First-principles data

Calculations on rhombohedral LuMg2O6Sb (R3, #146) with BEEF-vdW (remark: without LO-TO splitting) yield a highest Γ-point phonon frequency of 664 cm⁻¹.
Calculations on trigonal CoO2S2Sr2Zn (P3m1, #156) with MACE-MPA-0 (machine-learned potential) (remark: without LO-TO splitting) yield a highest Γ-point phonon frequency of 558 cm⁻¹.
Calculations on rhombohedral Hg3Se5Zn2 (R3m, #160) with Stillinger-Weber (force field) (remark: without LO-TO splitting) yield a highest Γ-point phonon frequency of 319 cm⁻¹.
Calculations on tetragonal Cu2NaTe4V (P-42m, #111) with MACE-MPA-0 (machine-learned potential) (remark: without LO-TO splitting) yield a highest Γ-point phonon frequency of 268 cm⁻¹.
With PET-OMat-S (machine-learned potential), we obtain for NbTi4Mo5 (P4/mmm) (remark: without LO-TO splitting) a highest Γ-point phonon frequency of 253 cm⁻¹.
With PET-OMat-S (machine-learned potential), we obtain for Ni4Zn5 (I4/mmm) (remark: without LO-TO splitting) a highest Γ-point phonon frequency of 233 cm⁻¹.
Calculations on GaAl5SbAs5 (Pmm2) with PET-OMAD-S (machine-learned potential) (remark: without LO-TO splitting) yield a highest Γ-point phonon frequency of 377 cm⁻¹.
With MACE-MPA-0 (machine-learned potential), we obtain for tetragonal Al6LaMn (P4/mmm, #123) (remark: without LO-TO splitting) a highest Γ-point phonon frequency of 410 cm⁻¹.